Computed values

1. TaNb (space group Pm-3m, cubic): DFT (PBEsol) Allen–Dynes logarithmic average frequency 13.4 meV, clean-limit London penetration depth 31 nm, clean-limit coherence length 36 nm, superconducting gap variation over the Fermi surface 22 %, λ⟨ω²⟩ 273 meV²
2. TiMo (space group Cmmm, orthorhombic): DFT (PBEsol) Allen–Dynes logarithmic average frequency 18.4 meV, clean-limit London penetration depth 36 nm, clean-limit coherence length 61 nm, superconducting gap variation over the Fermi surface 44 %, λ⟨ω²⟩ 354 meV²
3. InPb (space group R-3m, rhombohedral): DFT (PBEsol) Allen–Dynes logarithmic average frequency 5.1 meV, clean-limit London penetration depth 34 nm, clean-limit coherence length 179 nm, superconducting gap variation over the Fermi surface 31 %, λ⟨ω²⟩ 46 meV²
4. AcAuHg (space group P-6m2, hexagonal): DFT (PBEsol) Allen–Dynes logarithmic average frequency 5.5 meV, clean-limit London penetration depth 49 nm, clean-limit coherence length 2326 nm, λ⟨ω²⟩ 27 meV²
5. PbSnTa2S4 (space group P-3m1, trigonal): DFT (PBEsol) Allen–Dynes logarithmic average frequency 10.8 meV
6. HfNb4MoSn2 (space group P-4m2): DFT (PBEsol) Allen–Dynes logarithmic average frequency 12.5 meV, clean-limit London penetration depth 110 nm, clean-limit coherence length 4 nm, superconducting gap variation over the Fermi surface 39 %, λ⟨ω²⟩ 440 meV²
7. PdSeS (space group P213): DFT (PBEsol) Allen–Dynes logarithmic average frequency 14.0 meV, clean-limit London penetration depth 82 nm, clean-limit coherence length 23 nm, superconducting gap variation over the Fermi surface 21 %, λ⟨ω²⟩ 352 meV²
8. MoP (space group I41md): DFT (PBEsol) Allen–Dynes logarithmic average frequency 25.8 meV, clean-limit London penetration depth 53 nm, clean-limit coherence length 138 nm, superconducting gap variation over the Fermi surface 112 %, λ⟨ω²⟩ 506 meV²
9. SrRu2B2 (space group I4/mmm): DFT (PBEsol) Allen–Dynes logarithmic average frequency 21.1 meV, clean-limit London penetration depth 92 nm, clean-limit coherence length 2060 nm, λ⟨ω²⟩ 349 meV²
10. YCo2B2 (space group I4/mmm, tetragonal): DFT (PBEsol) Allen–Dynes logarithmic average frequency 31.3 meV, λ⟨ω²⟩ 370 meV²
11. LiNb2S4 (space group P-3m1): DFT (PBEsol) Allen–Dynes logarithmic average frequency 23.8 meV, clean-limit London penetration depth 93 nm, clean-limit coherence length 206 nm, superconducting gap variation over the Fermi surface 32 %, λ⟨ω²⟩ 374 meV²
12. LuYHg2 (space group Fm-3m, cubic): DFT (PBEsol) Allen–Dynes logarithmic average frequency 7.3 meV, clean-limit London penetration depth 54 nm, clean-limit coherence length 819 nm, λ⟨ω²⟩ 44 meV²
13. La2NiPd5 (space group P4/mmm, tetragonal): DFT (PBEsol) Allen–Dynes logarithmic average frequency 11.8 meV, λ⟨ω²⟩ 26 meV²
14. BaTl2 (space group Imma, orthorhombic): DFT (PBEsol) Allen–Dynes logarithmic average frequency 5.3 meV, λ⟨ω²⟩ 17 meV²
15. ScNbRhH2 (space group P4/nmm, tetragonal): DFT (PBEsol) Allen–Dynes logarithmic average frequency 18.6 meV, clean-limit London penetration depth 67 nm, clean-limit coherence length 159 nm, superconducting gap variation over the Fermi surface 68 %, λ⟨ω²⟩ 613 meV²
16. Li2Cu3Be (space group P4/mmm, tetragonal): DFT (PBEsol) Allen–Dynes logarithmic average frequency 18.7 meV, λ⟨ω²⟩ 277 meV²
17. Sc3BN (space group I4mm, tetragonal): DFT (PBEsol) Allen–Dynes logarithmic average frequency 23.4 meV, clean-limit London penetration depth 80 nm, clean-limit coherence length 37 nm, superconducting gap variation over the Fermi surface 121 %, λ⟨ω²⟩ 772 meV²
18. IrCuBe2 (space group Fm-3m, cubic): DFT (PBEsol) Allen–Dynes logarithmic average frequency 21.5 meV, λ⟨ω²⟩ 369 meV²
19. half-Heusler MgPtSb: DFT (PBEsol) Allen–Dynes logarithmic average frequency 11.7 meV, clean-limit London penetration depth 38 nm, clean-limit coherence length 4522 nm, λ⟨ω²⟩ 96 meV²
20. HfZr3 (space group Pm-3m, cubic): DFT (PBEsol) Allen–Dynes logarithmic average frequency 11.4 meV, clean-limit London penetration depth 45 nm, clean-limit coherence length 25 nm, superconducting gap variation over the Fermi surface 10 %, λ⟨ω²⟩ 214 meV²
21. Lu2Hf2TaAg3 (space group P4/mmm, tetragonal): DFT (PBEsol) Allen–Dynes logarithmic average frequency 7.8 meV, clean-limit London penetration depth 60 nm, clean-limit coherence length 190 nm, superconducting gap variation over the Fermi surface 84 %, λ⟨ω²⟩ 72 meV²
22. CaAlSiH (space group P4/nmm, tetragonal): DFT (PBEsol) Allen–Dynes logarithmic average frequency 20.0 meV, λ⟨ω²⟩ 245 meV²
23. rock salt SnP (space group Fm-3m, cubic): DFT (PBEsol) Allen–Dynes logarithmic average frequency 20.6 meV, clean-limit London penetration depth 27 nm, clean-limit coherence length 1473 nm, λ⟨ω²⟩ 242 meV²
24. Mg2CoH6 (space group Fm-3m): DFT (PBEsol) Allen–Dynes logarithmic average frequency 79.0 meV, clean-limit London penetration depth 61 nm, clean-limit coherence length 21 nm, superconducting gap variation over the Fermi surface 13 %, λ⟨ω²⟩ 8589 meV²
25. YZr2 (space group P6/mmm, hexagonal): DFT (PBEsol) Allen–Dynes logarithmic average frequency 13.8 meV, clean-limit London penetration depth 73 nm, clean-limit coherence length 82 nm, superconducting gap variation over the Fermi surface 77 %, λ⟨ω²⟩ 145 meV²
26. TiMo2 (space group I4/mmm, tetragonal): DFT (PBEsol) Allen–Dynes logarithmic average frequency 22.5 meV, λ⟨ω²⟩ 205 meV²
27. La2In2Te (space group P63/mmc, hexagonal): DFT (PBEsol) Allen–Dynes logarithmic average frequency 11.5 meV, λ⟨ω²⟩ 16 meV²
28. La5AcIn2 (space group P4/mmm): DFT (PBEsol) Allen–Dynes logarithmic average frequency 7.0 meV, clean-limit London penetration depth 80 nm, clean-limit coherence length 16 nm, superconducting gap variation over the Fermi surface 22 %, λ⟨ω²⟩ 94 meV², clean-limit depairing current density 102 MA/cm²
29. Zr2MoCd (space group P4/mmm): DFT (PBEsol) Allen–Dynes logarithmic average frequency 14.0 meV, clean-limit London penetration depth 55 nm, clean-limit coherence length 188 nm, superconducting gap variation over the Fermi surface 68 %, λ⟨ω²⟩ 160 meV², clean-limit depairing current density 17 MA/cm²
30. Ti3RhH4 (space group P4/mmm, tetragonal): DFT (PBEsol) Allen–Dynes logarithmic average frequency 21.8 meV, clean-limit London penetration depth 79 nm, clean-limit coherence length 377 nm, superconducting gap variation over the Fermi surface 99 %, λ⟨ω²⟩ 961 meV²
31. K2Pb7 (space group P-3m1, trigonal): DFT (PBEsol) Allen–Dynes logarithmic average frequency 2.9 meV, clean-limit London penetration depth 85 nm, clean-limit coherence length 90 nm, superconducting gap variation over the Fermi surface 19 %, λ⟨ω²⟩ 30 meV²
32. Zr4Cu3 (space group P6/mmm, hexagonal): DFT (PBEsol) Allen–Dynes logarithmic average frequency 8.5 meV, clean-limit London penetration depth 81 nm, clean-limit coherence length 6 nm, superconducting gap variation over the Fermi surface 47 %, λ⟨ω²⟩ 283 meV²